Compound & Symmetry & Case & Functional & Result \\
\hline
Co3Ga6Al18F & P1 & no spin & r²SCAN & atomic volume 15.7 A^3/atom \\
Ga3RhY4 & Pmm2 & - & r²SCAN & density 5.97 g cm⁻³; energy relative to competing phases 39 meV per atom; E_coh 4.56 eV atom⁻¹; density of states at the Fermi energy 0.87 per eV per atom \\